Ge4SeSTe2 (P2/m) was studied in HSEsol, where its computed direct band gap equals 0.285 eV.
SrNi₂Ge₂ (I4/mmm) was studied in AM05, where its V/N equals 17.4 Å³ per atom.
Within PBE+D3(BJ), In3GaTe2S2 (P3m1) (+1.5% biaxial strain in the (0001) plane, other dimensions held) is found to have a conduction-band effective mass of 0.11 m₀.
Within PBE+U, Sr₃TiFeO₆ (R3̄c) is found to have a heat of formation of -3.01 eV per atom.
AgPt₂AsO₄ (Immm) was studied in PBEsol, where its density of states within about 0.2 eV of the Fermi energy equals 0.747 states/eV per atom.
Within PBEsol, LuCl₃ (P6₃/m) is found to have a V/N of 23.7 Å³ per atom.
Within BLYP, ScPb₂NbO₆ (Amm2) is found to have a reciprocal of the direction-averaged inverse hole effective mass of 0.636 m₀.
Ta3V3GaGe (R3) was studied in LDA, where its computed band gap Eg equals 0.00 eV.